Simulation summary

We ran DFT (r2SCAN) on Ti substituting for Al at the RuAl(110)/N-terminated TiN(111) coincidence interface (substituting on the most compressed Al site, one solute atom per 1.64 nm², matched at 13:21 surface cells, rotated by 11.3°, TiN strained by 1.7% and -1.2%) (remark: not checked against measurements; an idealized interface, with no sites tried inside the TiN) and found that its segregation energy from a substitutional site in bulk RuAl (negative if bound) is -0.76 eV.

When W in place of Al at the metastable CSL interface of RuAl (110) and O-terminated α-quartz-structured SiO₂ (0001) (one solute atom per 1.26 nm², matched at 10:6 surface cells, rotated by 0°, SiO2 strained by 1.1% and -1%) is calculated with DFT-PBEsol (remark: not checked against measurements; an idealized interface, with no sites tried inside the SiO2; the partner has distorted; the clean interface may be only metastable; the interface was relaxed in a higher electronic state), the segregation energy from a substitutional site in bulk RuAl (negative if bound) (most stable site) is 0.23 eV.